DFT results

## MnPd4Al5 in P4/mmm, (101) surface, 11.8 Å film
GGA-PBEsol results
net magnetic moment μ: 0.19 μB/atom

## K₃NiO₂ in P4₂/mnm
HSE results
net magnetic moment μ: 0.17 μB/atom

## ZnVO₃ in Cmcm, (010) surface, 20.3 Å slab
r2SCAN+rVV10 results
net magnetic moment μ: 0.20 μB/atom

## Co₃Pt₄Ni₂, thin film exposing the (100) face, ≈8-Å-thick layer with the outermost Pt substituted by Cu, indices in the ordered crystal's lattice basis
GGA-PBEsol results
net magnetic moment μ: 0.89 μB/atom

## Mg₄NiO₅ in C2/m, (100) surface, 8.6 Å slab
GGA-PBEsol results
net magnetic moment μ: 0.20 μB/atom

## MnRh₅In₄ in P4/mmm
HSE results
net magnetic moment μ: 0.49 μB/atom

## MgZr₃Co₂ in P4/mmm, (110) surface, 6.5 Å slab
GGA-PBEsol results
net magnetic moment μ: 0.00 μB/atom

## Pb₂TaRuO₆ in R3̄, (112̄0) surface, 5.6 Å slab
r²SCAN results
net magnetic moment μ: 0.10 μB/atom

## TiPd₃Zn₂ in P4/mmm
HSE results
net magnetic moment μ: 0.14 μB/atom

## TiTaO4 in P21/c, (001) surface, 10.1 Å film
r²SCAN results
net magnetic moment μ: 0.17 μB/atom

## CaV₂O₅ in Cmcm
GGA-PBEsol results
net magnetic moment μ: 0.25 μB/atom

## Li₂RuSnO₆ in Pnn2, (100) surface, 9.8 Å slab
GGA-PBEsol results
net magnetic moment μ: 0.10 μB/atom

## GdPdSb₂ in P4/nmm, (100) surface, 8.8 Å slab
GGA-PBEsol results
net magnetic moment μ: 1.74 μB/atom

## Mn3Ga4 in R-3m, (10-11) surface, 10.6 Å film
HISS results
net magnetic moment μ: 1.71 μB/atom

## Li₂Cd₂Ti in P4/m
r²SCAN results
net magnetic moment μ: 0.38 μB/atom

## BaPtMnGa in Cm
r²SCAN results
net magnetic moment μ: 1.00 μB/atom

## MnRhTe in F4̄3m
r²SCAN results
net magnetic moment μ: 1.36 μB/atom

## Ba₂NiF₆ in P3̄m1, (0001) surface, 9.0 Å slab
SOGGA results
net magnetic moment μ: 0.22 μB/atom

## Fe₂IrRh₆ in C2/m, (001) surface, 12.9 Å slab
r2SCAN+rVV10 results
net magnetic moment μ: 0.95 μB/atom

## Mn₃Si₂ in R3̄m
GGA-PBEsol results
net magnetic moment μ: 0.58 μB/atom

## Co₃Zn in R3̄m, (112̄0) surface, 6.3 Å slab
GGA-PBEsol results
net magnetic moment μ: 1.19 μB/atom

## Mn₃N₂ in R3̄c, (0001) surface, 9.1 Å slab
DFT-LDA results
net magnetic moment μ: 1.01 μB/atom

## MnPt₆Zn₅ in Cmmm
r²SCAN results
remark: not the ground state
net magnetic moment μ: 0.37 μB/atom

## NiGaF₆ in R3̄, (101̄0) surface, 7.1 Å slab
DFT-LDA results
net magnetic moment μ: 0.23 μB/atom

## K₂VCl₃F in Immm, (010) surface, 12.2 Å slab
r2SCAN+rVV10 results
remark: not the ground state
net magnetic moment μ: 0.43 μB/atom

## Ba₂LaRhO₆ in Fm3̄m
r2SCAN+D3(BJ) results
net magnetic moment μ: 0.20 μB/atom

## Rh₂Ni in Pmmn
GGA-PBEsol results
net magnetic moment μ: 0.25 μB/atom

## Co3Pd in I4/mmm, (100) surface, 5.4 Å film
r²SCAN results
net magnetic moment μ: 1.57 μB/atom

## GdVO4, (100) film, about 7 Å thick
HSE results
net magnetic moment μ: 1.17 μB/atom

## MnO₂, thin film exposing the (001) face, thickness ≈ 10 Å, Se substituted for the outermost O
r²SCAN results
net magnetic moment μ: 1.05 μB/atom

## L12 Fe3Ga in Pm-3m
HSE results
net magnetic moment μ: 2.12 μB/atom

## Cr4AgZnTe5Se3 in Cm
HSE results
net magnetic moment μ: 0.83 μB/atom